We ran LC-ωPBE-D3(BJ)/SMD//B3LYP-D4 with no outer waters on the aqueous conversion of [Pt(C3H2O4)(OH)2(H2O)2] (octahedral, singlet, ligand bound by 2 carboxyl O) to [Pt(C3H3O4)(OH)3(H2O)2] (octahedral, singlet, ligand bound by 1 carboxyl O, protonated at carboxyl O) (balanced by liquid water; ligand, in any protonation state: malonate) (remark: not checked against measurements) and found that its standard Gibbs energy change at 25 °C is 21.6 kJ/mol.
When Al on Zn's site with added H near the interface of amorphous Al2O3 on ZnO(11-20) (z = 2.3 Å into ZnO, with z = 0 at interface 1) is calculated with HSE06 (remark: one site in one model; not checked against measurements), the binding energy (positive if bound) relative to interstitial H 5.5 Å into the ZnO (Fermi level at the VBM of ZnO) is 0.41 eV, the binding energy (positive if bound) relative to interstitial H 5.5 Å into the ZnO (Fermi level at mid-gap of ZnO) is 0.41 eV and the binding energy (positive if bound) relative to interstitial H 5.5 Å into the ZnO (Fermi level at the CBM of ZnO) is 0.41 eV.
We ran RPBE on rescaled r2SCAN geometries on an unsupported Ø 0.92 nm nanowire with [10-10] axial orientation, made of Al3Ir [No. 194] (32 atoms per unit cell, composition Al24Ir8) (remark: this method missed its lab check on elements' work functions; partly reconstructed from the ideal cut) and found that its work function is 4.18 eV.
We ran r2SCAN on a Zn atom (bonded to 4 O; 3.71 Å from the defect) at an O vacancy holding two H (charge +2; as one H on metal and a hydroxyl; the missing O was bonded to 3 In; nearest metals In at 1.9 Å, In at 2.3 Å, In at 2.7 Å, Zn at 3.3 Å and Zn at 3.4 Å) in amorphous InZnO_x (In/Zn = 1/1) (remark: such values missed their lab check; a learned potential made the glass; includes a lasting rearrangement of the glass) and found that its quadrupole coupling C_Q of ⁶⁷Zn is 40.1 MHz and its field-gradient asymmetry η is 0.61.
We ran a mean-field microkinetic model on RPBE//rev-vdW-DF2 (worse than guessing on published processes) on thermal ALD of RhSi on Si-terminated MnP-type RhSi(011) (axes b < a < c) from Rh(acac)(CO)2, then SiH4 (doses: 10 Pa for 2 s then 100 Pa for 10 s, with 5 s purges, acac: acetylacetonate) (remark: this model missed its lab check; growth from the precursor alone may be false; the precursor already loosens a ligand as it lands; the model has no sink for the precursor's carbon, so any that stays limits growth; saturation is unsure, as dense layers rebuild the surface; no growth of RhSi, with solid SiO2 favoured; that may be false, as this functional puts deposition too far uphill) and found that its net Rh growth per cycle (100 °C) is 0.0053 atoms/nm², its net Si growth per cycle (100 °C) is 0.0070 atoms/nm², its net Rh growth per cycle (200 °C) is 0.00 atoms/nm² and its net Si growth per cycle (200 °C) is 0.00 atoms/nm².
When the clean Ru(10-10) surface with adsorbed CH3CO2H (molecularly adsorbed at 1.09 per nm²) is calculated with r2SCAN+rVV10, the net Bader charge on the adsorbate is -0.44 e and the work function change on adsorption is -0.42 eV.
When the Ni_5 cluster on the clean wurtzite ZnO(10-10) surface (lowest-energy structure found, unreacted with the surface) is calculated with PBEsol (remark: the same calculation in r2SCAN+rVV10 missed its lab check), the energy per atom relative to the bulk metal is 1.59 eV and the binding energy per atom against free atoms (positive if bound) is 3.87 eV.
We ran LDA on perovskite BaZrO3 with 1 Zr vacancy and 2 O vacancies in 8 formula units (lowest arrangement found, stress-free, space group Pm, pseudocubic axes a ≤ b ≤ c, single domain at 0 K and fixed strain) (remark: the same calculation in r2SCAN+rVV10 missed its lab check; the cell is polar, so this may be a frozen ferroelectric's response) and found that its lowest principal static permittivity is 34.0, its middle principal static permittivity is 44.7 and its highest principal static permittivity is 64.2.
We ran harmonic transition-state theory on rev-vdW-DF2 on the reaction (CH3)3CNH2* → (CH3)3CNH* + H* on Mo(110) precovered with 2.7 CH2CHCH2 per nm² (1.12 nm² cell) (remark: this method missed its lab check on clean surfaces' barriers; the barrier may be too high, as the path starts above the reactants' lowest state; any barrier to entering the layer is left out; may be too fast, as any rise to the separated fragments isn't counted) and found that its log10 of the reaction probability per collision from the gas (300 °C, if the layer doesn't block it) is -3.1.
We ran HSE06 on interstitial Co in zircon-type hafnium silicate (remark: a lower state may be missing; this method missed its lab check on levels) and found that its emission width at 300 K (electron capture at charge +2) is 0.70 eV.
We ran transition-state theory on HSE06-D3(BJ)//r2SCAN+rVV10 on the reaction PH3(g) + Cl* → PH2* + HCl(g) (exchange with a surface group; the molecule's H atom bonds to the surface group's Cl atom, and the rest of the molecule stays on the surface) at a surface Ga atom on otherwise clean GaAs(110) (a neighbouring As bears H, 1.35 nm² cell) (remark: not checked against measurements; a lower path may exist; the barrier may be largely the molecule's release from another site; the products lie above the transition state) and found that its log10 of the rate of crossing the barrier in s⁻¹ (from the gas at 1 Torr, per free site, 400 °C) is -1.9, its log10 of the rate of crossing the barrier in s⁻¹ (from the gas at 1 Torr, per free site, 550 °C) is -1.1, its log10 of the rate of crossing the barrier in s⁻¹ (from the gas at 1 Torr, per free site, 700 °C) is -0.5, its log10 of the rate constant of crossing the barrier in s⁻¹ (from the adsorbed state, 400 °C) is 0.2, its log10 of the rate constant of crossing the barrier in s⁻¹ (from the adsorbed state, 550 °C) is 2.5 and its log10 of the rate constant of crossing the barrier in s⁻¹ (from the adsorbed state, 700 °C) is 4.0.
We ran r2SCAN+rVV10 on OH on Se's site in free-standing monolayer WSe2 (2H) under 2% biaxial compression (remark: a lower bound, as the guest's own compounds aren't counted; not checked against measurements) and found that its formation energy when neutral (W-rich, with O from O2 gas and H from H2 gas) is -1.40 eV and its formation energy when neutral (Se-rich, with O from O2 gas and H from H2 gas) is -0.61 eV.
When an O atom (neighbours In at 2.16 Å (which has 6 O), In at 2.17 Å (6 O), In at 2.19 Å (5 O), In at 2.20 Å (5 O); 2.98 Å from the defect) at an O vacancy (charge +2; the missing O was bonded to 2 In and 2 Zn; nearest metals In at 2.3 Å, In at 2.6 Å, Zn at 2.7 Å, Zn at 3.0 Å and Zn at 3.1 Å) in amorphous multicomponent oxide with In, Ga and Zn cations in a mole ratio of 2:1:3 is calculated with HSE06 on r2SCAN geometries (remark: such values missed their lab check; a learned potential made the glass; the sign means little, as η is near 1), the quadrupole coupling C_Q of ¹⁷O is 1.94 MHz and the field-gradient asymmetry η is 0.87.
We ran r2SCAN+rVV10 on a gain peak (mostly the O-H stretch of weakly hydrogen-bonded OH bonded to two Ir) in the infrared difference spectrum (after less before, reacting groups only, field normal to the surface, 20 cm-1 line width) of the step RuCp2 → C10H9Ru* + H* (RuCp2 dissociates at a C-H bond of a ring) on Ir(111), with a quarter layer of O in fcc hollows (2×2) (1.0 nm² cell) (remark: not checked against measurements; the product may have lower forms) and found that its infrared intensity gained (per cell, as that of one line of the same height) is 22 km/mol.
We ran RPBE//r2SCAN+rVV10 on the reaction AlBr2* + F* + SiBr4(g) → AlBr3* + SiFBr3(g) at a top Al atom (originally bonded to 6 F) on α-AlF3(01-12) at its sixfold site (1.92 nm² cell) (remark: not checked against measurements; a state may be metastable) and found that its reaction energy of the ligand's uptake is 1.06 eV.
We ran HSE06 on r2SCAN geometries on an O atom (bonded to 4 Zn; 3.40 Å from the defect) at interstitial H (charge +1; as a hydroxyl; nearest metals Zn at 2.4 Å, Zn at 2.6 Å, Zn at 3.1 Å, Ga at 3.1 Å and Zn at 3.1 Å) in amorphous GaZnO_x (Ga/Zn = 1/5) (remark: such values missed their lab check; a learned potential made the glass) and found that its quadrupole coupling C_Q of ¹⁷O is 1.33 MHz.